We ran HSE06 on r²SCAN+rVV10 geometries on a CuInP2S6-type monolayer of CuInP2S6 (at -4% biaxial strain, in a form with no polar shift, on the polar form's lattice) (remark: not checked against measurements) and found that its total energy minus that of the polar form is 70.26 meV per 10-atom cell.